When MnBi (P63/mmc) is measured, the saturation moment per atom is 1.9 μB (low-temperature phase (LTP), low temperature, approximate, magnetometer). Within MS2, MnBi (P63/mmc) is found to have a magnetic moment of 1.8 μB/atom.

monoclinic chromium thiophosphate (CrPS$_4$) (#12) was studied in DFT (r2SCAN), where its magnetic moment equals 0.5 μB/atom.

A (101) film of BaMn2P2 (about 7 Å thick, with Sb for the outermost P) was studied in DFT-PBE, where its magnetic moment equals 0.9 μB/atom.

The (001) surface of CrFeAs (P4/nmm) (11.7 Å film) was studied in DFT-PBE (remark: doubtful), where its magnetic moment equals 0.4 μB/atom.